Relaxed structures from a DFT study of a free-standing (001) film of 6 cation layers cut from tetragonal (P42/nmc) ZrO2; indexed on a 3.6 × 3.6 × 5.2 Å cell, with 2 H2O taken up on each face per 26 Å² cell

They can include metastable forms, forms that only their symmetry keeps from distorting, and reference structures, such as a clean host or a free molecule. Many lattices were held, and may come from another functional. Learned potentials proposed many of the starting structures, and made any amorphous part.

A film (8 H, 28 O and 12 Zr atoms), relaxed in r2SCAN+rVV10:
48
Lattice="5.0837 0 0 0 5.0837 0 0 0 30.9" pbc="T T F"
H 1.152 1.327 7.015
H 1.299 3.869 7.015
H 2.745 2.434 7.742
H 4.789 4.976 7.742
O 0.866 0.963 7.856
O 1.585 3.504 7.856
O 3.397 1.721 7.962
O 4.138 4.263 7.962
Zr 2.533 0.077 9.086
Zr 5.002 2.619 9.086
O 1.395 1.477 10.296
O 1.057 4.019 10.296
O 3.949 1.19 10.354
O 3.587 3.732 10.354
Zr 5.043 0.025 11.635
Zr 2.494 2.565 11.635
O 1.019 1.264 12.906
O 3.556 1.345 12.925
O 1.436 3.806 12.907
O 3.983 3.888 12.927
Zr 2.502 0.024 14.18
Zr 5.04 2.568 14.18
O 1.443 1.302 15.449
O 3.986 1.293 15.457
O 1.015 3.843 15.455
O 3.555 3.835 15.462
Zr 5.041 0.027 16.734
Zr 2.5 2.56 16.734
O 1.017 1.329 17.991
O 3.558 1.26 17.993
O 3.988 3.808 18.009
O 1.445 3.864 18.006
Zr 2.51 0.014 19.279
Zr 5.052 2.571 19.279
O 1.41 1.172 20.559
O 3.952 1.415 20.56
O 1.022 3.723 20.612
O 3.563 3.947 20.613
Zr 5.015 0.058 21.828
Zr 2.473 2.527 21.828
O 3.357 0.936 22.953
O 0.815 1.648 22.953
O 4.15 3.492 23.063
O 1.608 4.176 23.062
H 2.647 0.286 23.182
H 0.105 2.298 23.183
H 3.754 3.791 23.885
H 1.212 3.878 23.885

A film (8 H, 28 O and 12 Zr atoms), relaxed in r2SCAN+rVV10:
48
Lattice="5.0837 0 0 0 5.0837 0 0 0 30.9" pbc="T T F"
H 1.252 3.762 7.008
H 3.794 3.908 7.013
H 0.146 0.271 7.739
H 2.687 2.314 7.736
O 1.617 3.475 7.849
O 4.159 4.194 7.854
O 0.859 0.922 7.958
O 3.4 1.663 7.957
Zr 2.503 0.057 9.081
Zr 5.045 2.527 9.082
O 3.932 1.11 10.346
O 3.646 3.664 10.294
O 1.103 4.004 10.287
O 1.389 1.472 10.351
Zr 0.012 0.015 11.63
Zr 2.556 2.564 11.63
O 1.234 1.073 12.925
O 3.777 1.503 12.918
O 1.31 3.619 12.895
O 3.854 4.041 12.903
Zr 2.552 0.018 14.173
Zr 0.011 2.557 14.174
O 3.819 3.613 15.447
O 1.276 4.045 15.439
O 3.817 1.071 15.454
O 1.273 1.503 15.462
Zr 0.01 0.013 16.727
Zr 2.553 2.558 16.728
O 1.312 1.074 18.004
O 3.856 1.497 17.997
O 1.231 3.612 17.976
O 3.775 4.042 17.983
Zr 2.554 0.018 19.272
Zr 0.013 2.552 19.271
O 1.39 4.006 20.549
O 3.647 1.117 20.606
O 1.104 1.453 20.612
O 3.933 3.646 20.554
Zr 2.503 2.592 21.819
Zr 5.045 5.061 21.819
O 0.859 3.456 22.942
O 3.4 4.198 22.943
O 4.159 1.644 23.047
O 1.617 0.926 23.051
H 0.146 2.805 23.161
H 2.688 4.848 23.165
H 1.253 1.212 23.892
H 3.795 1.359 23.888

A film (8 H, 28 O and 12 Zr atoms), relaxed in r2SCAN+rVV10:
48
Lattice="5.0837 0 0 0 5.0837 0 0 0 30.3" pbc="T T F"
H 4.133 0.971 7.012
H 1.591 1.578 7.012
H 3.492 3.513 7.012
H 0.95 4.121 7.013
O 1.034 0.973 7.528
O 3.576 1.576 7.528
O 1.507 3.515 7.528
O 4.049 4.118 7.529
Zr 2.541 0.003 8.774
Zr 5.083 2.545 8.774
O 3.904 1.073 10.023
O 1.362 1.474 10.024
O 3.72 3.615 10.025
O 1.178 4.017 10.023
Zr 5.082 0.002 11.324
Zr 2.541 2.545 11.324
O 1.242 1.054 12.605
O 3.785 1.492 12.603
O 1.295 3.595 12.603
O 3.838 4.034 12.606
Zr 2.54 0.002 13.872
Zr 5.081 2.544 13.873
O 3.81 1.054 15.148
O 1.269 4.035 15.149
O 1.267 1.493 15.151
O 3.811 3.595 15.151
Zr 5.08 0.002 16.427
Zr 2.539 2.544 16.427
O 1.294 1.054 17.696
O 3.837 1.492 17.693
O 1.24 3.596 17.693
O 3.782 4.034 17.696
Zr 2.538 0.002 18.975
Zr 5.08 2.544 18.975
O 3.716 1.073 20.275
O 1.173 1.473 20.277
O 3.901 3.614 20.276
O 1.359 4.015 20.275
Zr 5.079 0.002 21.526
Zr 2.537 2.544 21.526
O 1.503 0.972 22.772
O 4.044 1.574 22.771
O 1.029 3.514 22.77
O 3.571 4.116 22.772
H 3.487 0.969 23.288
H 0.945 1.577 23.287
H 4.128 3.51 23.288
H 1.586 4.117 23.288

A film (8 H, 28 O and 12 Zr atoms), relaxed in r2SCAN+rVV10:
48
Lattice="5.0837 0 0 0 5.0837 0 0 0 32" pbc="T T F"
H 3.883 1.18 7.011
O 4.79 1.357 7.283
H 1.622 3.953 7.279
H 0.157 0.48 7.455
O 1.097 4.271 8.02
O 3.622 3.651 8.375
H 2.576 2.394 8.45
O 1.934 1.643 8.552
Zr 0.044 2.667 9.205
Zr 2.599 4.962 9.549
O 4.351 0.987 10.056
O 1.308 3.624 10.557
O 3.861 3.713 10.978
O 1.753 0.983 11.221
Zr 0.051 5.078 11.915
Zr 2.519 2.629 12.182
O 4.124 1.46 12.891
O 1.241 3.938 13.168
O 3.778 3.901 13.647
O 1.524 1.474 13.756
Zr 5.063 2.55 14.623
Zr 2.473 5.047 14.769
O 3.774 1.322 15.667
O 1.223 3.765 15.747
O 1.227 1.222 16.259
O 3.771 3.864 16.333
Zr 2.477 2.503 17.236
Zr 5.066 0.003 17.377
O 1.522 4.009 18.251
O 3.779 1.352 18.351
O 1.244 1.391 18.836
O 4.122 3.993 19.108
Zr 2.526 0.086 19.82
Zr 0.06 2.539 20.087
O 1.76 3.525 20.785
O 3.87 1.17 21.022
O 1.318 1.082 21.446
O 4.359 3.529 21.945
Zr 2.61 2.419 22.453
Zr 0.056 0.123 22.796
O 1.945 4.183 23.451
O 3.633 1.108 23.626
H 2.587 4.934 23.552
O 1.108 1.727 23.982
H 0.169 3.02 24.546
H 1.633 1.409 24.724
O 4.802 3.898 24.719
H 3.894 3.72 24.989
